Simulation summary

rhombohedral SnGeSe2 (space group No. 160) was studied in HSE06@PBE (remark: doubtful: the step to a band edge, which was taken from another method's bands, may not hold here), where its computed Eg^dir equals 0.318 eV. Within GW (G₀W₀@PBE), tetragonal SrLaGaO4 (space group No. 107) is found to have a computed Eg^dir of 5.446 eV. Within HSE06@PBE, tetragonal K2Na2OI2 (space group No. 139) (at 4 GPa) is found to have a computed Eg^dir of 3.195 eV. Within DFT-PBE, monoclinic HfSnTe2Se2 (space group No. 5) (under uniaxial strain of +1.5% in the [100] direction) is found to have a computed Eg^dir of 0.442 eV. Within DFT (LDA), Ga5AlAs6 (space group Cm) is found to have a computed Eg^dir of 0.361 eV. Within B3LYP, tetragonal HfTiO4 (space group No. 115) is found to have a computed Eg^dir of 4.182 eV. lithium niobate-type ZnGeO3 was studied in DFT-PBEsol, where its computed Eg^dir equals 1.638 eV. RbKBrI (space group P4/mmm) (+1.2% biaxial strain in the (001) plane) was studied in PBE0, where its computed Eg^dir equals 5.669 eV. monoclinic LiAgSiSe3 (space group No. 9) (at 6 GPa) was studied in DFT-PBEsol, where its computed Eg^dir equals 0.430 eV. A sheet of MgO was studied in DFT-PBE, where its computed Eg^dir equals 3.555 eV. LuAlN2 (space group P4/mmm) was studied in DFT-PBE, where its computed Eg^dir equals 0.414 eV. Pb2HfZrO6 (space group R3m) (at 6 GPa) was studied in DFT-PBE, where its computed Eg^dir equals 2.978 eV. Within HSE06@PBE, rhombohedral KRbSn2O3 (space group No. 166) ((0001) biaxial strain, ε = -0.8%) is found to have a computed Eg^dir of 1.499 eV. orthorhombic Ga4P3As (space group No. 38) was studied in DFT-PBEsol, where its computed Eg^dir equals 1.257 eV. Within GW (G₀W₀@PBE), C (space group Fd-3m) (+3% biaxial strain in the (110) plane, other dimensions held) is found to have a computed Eg^dir of 6.539 eV. In experiments on unstrained C (diamond, Fd-3m), the smallest direct gap is 7.12 eV (single crystal, 133 K, reflectance). Within DFT-HSE06, trigonal ScF3 (space group No. 164) is found to have a computed Eg^dir of 8.276 eV. Within GW (G₀W₀@PBE), tetragonal In3P2As (space group No. 119) is found to have a computed Eg^dir of 0.788 eV. baddeleyite TiO2 was studied in PBE0, where its computed Eg^dir equals 4.571 eV. In experiments on TiO2 (anatase, I41/amd), the smallest direct gap is 3.5 eV. Within PBE+D3, BCT-ZnO is found to have a computed Eg^dir of 0.756 eV. In the lab, ZnO (P63mc) shows a band gap of 3.2 eV (bulk). cubic Cs2SnBr6 (space group No. 225) (in the unit cell of Cs2SnCl6) was studied in DFT-r2SCAN, where its computed Eg^dir equals 1.522 eV. Within WC, a sheet of SnBi2Te4 (on the lattice of GeBi2Te4) is found to have a computed Eg^dir of 0.983 eV. rhombohedral ScInO3 (space group No. 161) ((10-10) biaxial strain, ε = -0.5%) was studied in HSEsol, where its computed Eg^dir equals 4.367 eV. trigonal Mg2ZnO3 (space group No. 164) (under uniaxial strain of -3% in the [0001] direction) was studied in PBE+D3, where its computed Eg^dir equals 3.086 eV. cubic GeTiO3 was studied in GW (G₀W₀@PBE), where its computed Eg^dir equals 3.355 eV.